Simulation summary

ordered Ga0.5Al0.5P0.5Sb0.5 (P-4m2, #115), neutral Al antisite on the Ga site, 32-atom cell / HSEsol / calculated widest gap near the Fermi level 1.019 eV / calculated gap between filled and empty levels 1.019 eV
RuNiGe4 (Fmmm, #69), neutral Ru monovacancy, 24-atom cell / r2SCAN / mean outward shift of the defect site's first shell of neighbours -0.031 Å / largest shift of a host atom 0.270 Å
Ta2Mo3 (I4/mmm, #139), neutral Mo monovacancy (8-fold site), 25-atom cell / SOGGA / density of states within about 0.4 eV of the Fermi level 0.613 states/eV per atom
Zr3SeTe5 (P3m1, #156), neutral Te monovacancy (site 5 of 5), 36-atom cell, from the pure elements / r²SCAN+D3(BJ) / formation energy 3.30 eV
SrCaMnSe3 (Cmcm, #63) / HSE06 (remark: not the ground state) / calculated widest gap near the Fermi level 2.195 eV / calculated gap between filled and empty levels 2.195 eV / largest spin moment on one atom 4.411 μB
Mn3C2 (0001) surface (R-3c, #167), 4.4 Å film / r2SCAN / mean distance to the nearest neighbour 1.875 Å / distance between the film's outermost nuclei 3.792 Å / shortest distance between two atoms 1.850 Å
HfTa5W6 (001) surface (Immm, #71), 6.8 Å film / r2SCAN / density of states within about 0.2 eV of the Fermi level 0.980 states/eV per atom
ordered PdGe0.5Si0.5 (P4mm, #99), Ag at the Pd position (10-fold site), 1 in 16 / AM05 / density of states within about 0.4 eV of the Fermi level 0.324 states/eV per atom
CdHgSSe (Pmn21), (100) surface, 6.3 Å film / HISS / calculated smallest direct gap 2.677 eV
Ag9Al2Sn (P4/mmm, #123), Ga at the Al position, 1 in 4 / r2SCAN / substitution energy 0.20 eV
IrP2 (P21/c) / SevenNet-l3i5 (machine-learned potential) / volume 15.5 Å³ per atom
Ga6P5Sb (010) surface (Cm, #8), 17.6 Å film / HSE06 / calculated smallest direct gap 1.351 eV
RbLiPbCl6 (11-20) surface (P312, #149), 13.2 Å film / PBEsol / electron affinity 6.33 eV
NbAuAl (11-20) surface (P6_3/mmc, #194), 4.4 Å film / r2SCAN / work function 4.75 eV
Cu4Mg2TiSnS2Te6 (Cm) / B1WC / calculated band gap 1.39 eV
chalcostibite CuSbS2 (Pnma, #62), As at the Cu position, 1 in 8 / r2SCAN / substitution energy 2.78 eV